Calculated properties

| Compound | Symmetry | Theory | Result |
|---|---|---|---|
| Pt2Cu3 | R-3m | r2SCAN+rVV10 | mass per unit volume 14.71 g cm⁻³; energy relative to the most stable decomposition products 35 meV atom⁻¹; cohesive energy 5.03 eV per atom; total density of states (TDOS) at E_F 0.36 per eV per atom |
| Pb3TeO6 | C2/c | r2SCAN+rVV10 | mass per unit volume 9.23 g cm⁻³; cohesive energy 4.19 eV per atom |
| Ag2BaSiTe4 | I222, #23 | r2SCAN+rVV10 | mass per unit volume 5.88 g cm⁻³; energy relative to the most stable decomposition products 13 meV atom⁻¹; cohesive energy 3.54 eV per atom |
| Ga2Ir3Ac | P6/mmm, #191 | r2SCAN meta-GGA | mass per unit volume 14.38 g cm⁻³; energy relative to the most stable decomposition products -63 meV atom⁻¹; cohesive energy 5.83 eV per atom; total density of states (TDOS) at E_F 0.52 per eV per atom |